Calculated properties

crystal & symmetry & method & remark & average electron effective mass [m_e] \\
\hline
Cd3Zn3S4Se2 & C2 & GGA-PBEsol & - & 0.11 \\
Rb2AlGaSe3S & P1, No. 1 & GGA-PBEsol & - & 0.28 \\
KBiSe2 & R3m, No. 160 & r2SCAN meta-GGA & - & 0.20 \\
SrSn2Se3 & P-3m1, No. 164 & r2SCAN meta-GGA & - & 0.19 \\
GdBiO4 & P21/c & GGA-PBEsol & - & 0.39 \\
Be6Hg2MgZn3Te12 & Cm & HSE06 hybrid DFT & doubtful & 0.37 \\
SnSiO4 & P63 & GGA-PBEsol & - & 0.57 \\
RbTlIn2Cl4 & P2/m, No. 10 & HSE06 hybrid DFT & doubtful & 0.42 \\